Simulation summary

When an In atom (bonded to 5 O; 3.34 Å from the defect) at interstitial H (charge -1; as H on metal; nearest metals Ga at 1.6 Å, Zn at 1.7 Å, In at 3.3 Å, Ga at 3.4 Å and In at 3.4 Å) in a-InGaZnO4 (low density, 5.24 g/cc) is calculated with HSE06 on r²SCAN geometries (remark: such values missed their lab check, which had only other elements; a learned potential made the glass; usually not the lowest form at this charge), the ¹¹⁵In quadrupolar coupling constant C_Q is -54 MHz.